Na2ZnGeO4 (Pc) | HSE06, with r²SCAN's spin-orbit correction | calculated bandgap of the photodiode absorber 4.53 eV